Computed values

1. SrZn₂N₂ (space group No. 10), (110) surface, 10.2 Å slab: DFT-PBEsol electron affinity 3.25 eV
2. In₂GaAs₂Sb (space group No. 44), (100) surface, 8.6 Å slab: HSE03 electron affinity 3.69 eV